Cr(Si) in diamond cubic Si (charge 0, spin 1, about Td symmetry, nucleus: Si with 4 Si at 2.35 to 2.36 Å, 3.87 Å from the atom with the most spin, mean of 12 alike) was studied in DD-PBE0 on HSE06 geometries (remark: may be spin-contaminated; the isotropic part lacks core polarization), where its isotropic ²⁹Si hyperfine coupling a equals -7.91 MHz and its axial ²⁹Si hyperfine coupling b (A∥ = a + 2b) equals 0.08 MHz.